* Ge2Ru3O10 (1 0 0) [Cmmm], slab: large: BEEF-vdW, on RPBE's structures adsorption energy of O by BEEF-vdW 3.61 eV, adsorption energy of OOH by BEEF-vdW 3.85 eV, adsorption energy of O less that of OOH by BEEF-vdW -0.24 eV
* KPd4Se2Cl4 (0 0 1) [P-42m], slab: large: BEEF-vdW, on RPBE's structures (remark: relaxed again to a volume 11% larger than its try's) adsorption energy of O by BEEF-vdW 3.57 eV, adsorption energy of OOH by BEEF-vdW 4.31 eV, adsorption energy of O less that of OOH by BEEF-vdW -0.74 eV
* CaPt2Sn3 [Pn-3m], (111) surface, slab: large: BEEF-vdW, on RPBE's structures adsorption energy of O by BEEF-vdW -0.28 eV, adsorption energy of CO by BEEF-vdW -0.59 eV, adsorption energy of O less that of CO by BEEF-vdW 0.31 eV
* CoNi2 (0001) [P6_3/mmc], slab: large: BEEF-vdW, on RPBE's structures adsorption energy of O by BEEF-vdW 0.34 eV
* KTa8C4Se8 (0001) [P-3m1], slab: large: BEEF-vdW, on RPBE's structures adsorption energy of O by BEEF-vdW 2.09 eV
* MnFe6Al3 (1 0 -2) [P2_1/m]: BEEF-vdW, on RPBE's structures adsorption energy of O by BEEF-vdW -0.92 eV
* IrCu2Zn [C2/m], (001) surface, slab: large: BEEF-vdW, on RPBE's structures adsorption energy of O by BEEF-vdW 0.35 eV, adsorption energy of CO by BEEF-vdW -0.68 eV, adsorption energy of O less that of CO by BEEF-vdW 1.04 eV
* Ag4ZnGa3O8 (10-11) [R-3m], slab: large: BEEF-vdW, on RPBE's structures (remark: relaxed again to a volume 8% larger than its try's) adsorption energy of O by BEEF-vdW 3.08 eV, adsorption energy of OOH by BEEF-vdW 4.19 eV, adsorption energy of O less that of OOH by BEEF-vdW -1.10 eV
* orthorhombic PtSi (0 1 1) [Pnma], slab: large: BEEF-vdW, on RPBE's structures adsorption energy of O by BEEF-vdW -0.55 eV, adsorption energy of CO by BEEF-vdW -0.49 eV, adsorption energy of O less that of CO by BEEF-vdW -0.05 eV
* Pt2AlGe (1 1 0) [Pmc2_1], slab: large: BEEF-vdW, on RPBE's structures adsorption energy of O by BEEF-vdW 0.17 eV, adsorption energy of CO by BEEF-vdW -0.66 eV, adsorption energy of O less that of CO by BEEF-vdW 0.83 eV
* Hf3Si2S (0 0 1) [Pmmn], slab: large: BEEF-vdW, on RPBE's structures adsorption energy of O by BEEF-vdW -0.55 eV
* TaNi2Pd (0 0 1) [Pmmn]: BEEF-vdW, on RPBE's structures adsorption energy of O by BEEF-vdW -1.93 eV, adsorption energy of C by BEEF-vdW 1.86 eV, adsorption energy of C less that of O by BEEF-vdW 3.78 eV